First-principles data

Within r2SCAN ΔSCF on r2SCAN+rVV10 geometries, a C atom (bonded to H and 2 C, and to Al and Ru of the surface; one of 2 alike) of intact adsorbed RuCp2 on bare RuAl(110) surface (adsorption density 1.00 nm⁻²) (remark: not checked against measurements; partly dissociated, with a bond stretched by over 18%; at best metastable, as a reacted form is lower) is found to have a core-level C 1s binding-energy shift (relative to C bonded to H, 2 C and Ru in gaseous RuCp2, after adding the adsorbate-free surface's work function) of -0.94 eV, an initial-state part of the C 1s shift (relative to C bonded to H, 2 C and Ru in gaseous RuCp2, after adding the adsorbate-free surface's work function) of 1.63 eV and a final-state (screening) part of the C 1s shift (relative to C bonded to H, 2 C and Ru in gaseous RuCp2, after adding the adsorbate-free surface's work function) of -2.57 eV. Within optB88-vdW//rev-vdW-DF2, dissociation of adsorbed CHCHC into adsorbed CHC and CH on Al/Cu-terminated η2-CuAl(001) (axis setting b < c < a) (remark: the same calculation in rev-vdW-DF2 missed its lab check; the surface itself rearranges; a much lower path may exist) is found to have an activation barrier from the adsorbed reactant of 1.58 eV.